Simulation summary

| compound | case | functional | effective coordination number of Ge | mean bond length of Ge [Å] | effective coordination number of Zr | mean bond length of Zr [Å] | effective coordination number of Sn | mean bond length of Sn [Å] |
|---|---|---|---|---|---|---|---|---|
| Ge/Sn-codoped ZrO₂ in the antipolar Pbca phase, 3.12 cation% Ge and 3.12 cation% Sn | stress-free, Zr₃₀GeSnO₆₄ SQS supercell, one configuration | r²SCAN+rVV10 | 5.8 | 1.955 | 6.8 | 2.148 | 6.8 | 2.124 |